a single cobalt adatom on copper (110) subjected to 3% in-plane biaxial compression was studied in r2SCAN+rVV10 (remark: this method missed its lab check on metal adatoms), where its adsorption energy from the free atom (negative if bound) equals -3.750 eV.
Within GGA-PBEsol, one rhodium atom adsorbed on a 1T-phase HfS2 monolayer (remark: the same calculation in r2SCAN+rVV10 missed its lab check on metal adatoms) is found to have an adsorption energy from the free atom (negative if bound) of -5.454 eV.
Within GGA-PBEsol, a single Mn adatom on Pt(111) under 3% of biaxial tension (remark: the same calculation in r2SCAN+rVV10 missed its lab check on metal adatoms) is found to have an adsorption energy from the free atom (negative if bound) of -4.501 eV.
Within rev-vdW-DF2, one aluminum atom adsorbed on a 1T-phase ZrS2 monolayer (remark: the same calculation in r2SCAN+rVV10 missed its lab check on metal adatoms) is found to have an adsorption energy from the free atom (negative if bound) of -2.817 eV.
an adsorbed Ni monomer on Ru(0001) stretched biaxially by 1.5% was studied in GGA-PBEsol (remark: the same calculation in r2SCAN+rVV10 missed its lab check on metal adatoms), where its adsorption energy from the free atom (negative if bound) equals -4.809 eV.
Within RPBE, one Mg atom adsorbed on bare NiSi(010) (Pnma, b < a and b < c) (remark: the same calculation in r2SCAN+rVV10 missed its lab check on metal adatoms; probably depends on the cell's size; the thin slab distorts; the surface is metastable, as it has a lower form) is found to have an adsorption energy from the free atom (negative if bound) of -2.000 eV.
a single Nb adatom on Rh(100) was studied in r2SCAN+rVV10 (remark: this method missed its lab check on metal adatoms; the adatom is metastable, as it's lower once it enters or rearranges the surface; the program warned about an electronic state), where its adsorption energy from the free atom (negative if bound) equals -7.562 eV.
an individual Hf adatom on the TiN(111) slab whose next-layer N sites are saturated with adsorbed NH was studied in r2SCAN+rVV10 (remark: this method missed its lab check on metal adatoms; the adatom is metastable, as it's lower once it enters or rearranges the surface; it has partly or wholly broken a bond of the surface; an idealized termination), where its adsorption energy from the free atom (negative if bound) equals -7.494 eV.
Within r2SCAN+rVV10, a single Ti adatom on Al(111) under 1.5% of biaxial compression (remark: this method missed its lab check on metal adatoms) is found to have an adsorption energy from the free atom (negative if bound) of -2.930 eV.
a single Ni adatom on 4H-SiC(0001), with one H on each top Si atom was studied in rev-vdW-DF2 (remark: the same calculation in r2SCAN+rVV10 missed its lab check on metal adatoms; the program warned about an electronic state), where its adsorption energy from the free atom (negative if bound) equals -3.033 eV.
one adsorbed H atom on an Au(111) substrate was studied in GGA-PBEsol (remark: not checked against measurements), where its adsorption energy from the free atom (negative if bound) equals -2.315 eV.
one adsorbed Ir atom on an Ag(110) substrate was studied in r2SCAN+rVV10 (remark: this method missed its lab check on metal adatoms; the adatom is metastable, as it's lower once it enters or rearranges the surface; functionals disagree on its spin), where its adsorption energy from the free atom (negative if bound) equals -4.433 eV.